Computed values

According to DFT (r2SCAN), wurtzite BeTe has a highest polar longitudinal frequency of 495 cm-1.

At the DFT (r2SCAN) level, sanmartinite (ZnWO₄) shows a highest polar longitudinal frequency of 897 cm-1.

According to PBEsol+U, AgRh₂F₁₂ (P1̄) has a highest polar longitudinal frequency of 712 cm-1.

According to DFT (r2SCAN), Er2ZnS4 (Pnma) has a highest polar longitudinal frequency of 370 cm-1.

At the r²SCAN and HSE06 level, CuTiF6 (P-1) shows a highest polar longitudinal frequency of 756 cm-1.

At the r²SCAN and r²SCAN+rVV10 level, GeTeSe (P1) shows a highest polar longitudinal frequency of 296 cm-1.

At the DFT (r2SCAN) level, γ′-V₂O₅ (Pnma) shows a highest polar longitudinal frequency of 1079 cm-1.

According to r²SCAN and r²SCAN+rVV10, AgIn₂SbTe₂ (Cmc2₁) has a highest polar longitudinal frequency of 195 cm-1.